Computed values

Crystal	Symmetry	Case	Theory	Remark	Result
V_O near the interfaces of a HfO₂/SiO₂ bilayer on Si(001)	-	2.6 Å into the amorphous SiO2 from interface 4, the lower (001) face of Si against SiO2, at a site bonded to 2 Si	r²SCAN	one site in one model; one charge is only metastable; includes a wider rearrangement of the stack; not converged with the cell's size; the same calculation in HSE06 missed its lab check	trap energy E_T − E_V for the +1/0 transition, referenced to the Si valence band -1.17 eV
gas-phase reaction BCl2(OMe) → BCl2 + OMe	-	-	CCSD(T)//PBE0-D3(BJ)	not checked against measurements	ΔH_diss(298 K) of the bond 568.2 kJ mol⁻¹
Ru2Al3	I4/mmm	randomly placed Al atoms on Ru sites, 3.0 per 100 lattice sites, or 8% of the Ru sites	LDA on PBEsol geometries	-	DOS at E_F 0.29 states/(eV atom)
t-phase (P42/nmc) ZrO₂ with Ge dopants on 12.5% of cation sites filling adjacent cation planes in turn, planes normal to b in the polar phase	-	stress-free, Zr28Ge4O64 cell	r2SCAN+rVV10	-	ECN(Ge) 4.0; mean interatomic distance from Ge to its bonded neighbors 1.783 Å; ECN(Zr) 6.9; mean interatomic distance from Zr to its bonded neighbors 2.161 Å; ECN(O) 2.9; mean interatomic distance from O to its bonded neighbors 2.071 Å
Ge	-	Br on a lattice site (Br_Ge), charge +1	r²SCAN	rough, as its electronic state depends on the k-points	nearest-neighbor Br–Ge distance 2.69 Å; Br–Ge distance (2nd to 4th nearest Ge atoms) 2.83 Å
otherwise Br-covered Si(001) with a (2×1) reconstruction	-	reaction Ge2H6(g) → GeH3* + GeH3* (dissociative adsorption) at the two atoms of one dimer (bare Si and bare Si), 2.36 nm² cell	transition-state theory on RPBE//r2SCAN+rVV10	r2SCAN+rVV10 missed its lab check on barriers; a lower path may exist	log₁₀ of the rate of crossing the barrier from the gas, per free site, in s⁻¹, at p = 1 Torr and T = 400 °C -8.3; log₁₀ of the rate of crossing the barrier from the gas, per free site, in s⁻¹, at p = 1 Torr and T = 600 °C -6.1; log₁₀ of the rate of crossing the barrier from the gas, per free site, in s⁻¹, at p = 1 Torr and T = 800 °C -4.6; log₁₀ of the rate of crossing the barrier from the gas, per free site, in s⁻¹, at p = 1 Torr and T = 1000 °C -3.6
Cl_Ti in Ti₅Si₃(0001) (Si/Ti-terminated, site depth 3.8 Å)	-	-	BEEF-vdW on rescaled rev-vdW-DF2 geometries	the same calculation in rev-vdW-DF2 missed its lab check on pure metals	substitutional formation energy E_f (μ_Cl from gaseous HCl minus 1/2 H₂, μ_Ti from bulk solid Ti) 4.78 eV
interstitial H in a stack of monoclinic HfO2(010) between TiN(001) electrodes with 7.5 more O per nm²	-	8.4 Å from the electrode's outer plane at interface 1, in the monoclinic HfO2, 9.4×10¹³ per cm²	r²SCAN	one site in one model; only one void was searched; not checked against measurements	formation energy at the Fermi energy of the electrode, using the H₂ molecule as the chemical potential reference 0.89 eV